First-principles data

| crystal | space group | method | atomic volume [Å³ per atom] |
|---|---|---|---|
| Li2GaCrO4 | P2/c | r2SCAN+U | 9 |